Calculated properties

At the rev-vdW-DF2 level, Ti-for-S substitution in a freestanding 1T-phase HfS2 monolayer (remark: a further charge may be stable) shows a stable defect charge q (EF = midgap) of 1 e.